Computed values

According to the relaxation of a second structure type (r2SCAN), LaPtSb (space group F-43m, #216) has an E<sub>g</sub>(ZrBeSi-type) − E<sub>g</sub>(original phase) at the DFT level of -0.31 eV and a ΔV/V<sub>0</sub> (original phase → ZrBeSi-type) of -4.2 %. According to the relaxation of a second structure type (r2SCAN), ZrCuIn (space group F-43m, #216) has an E<sub>g</sub>(ZrBeSi-type) − E<sub>g</sub>(original phase) at the DFT level of 0.00 eV and a ΔV/V<sub>0</sub> (original phase → ZrBeSi-type) of -7.9 %.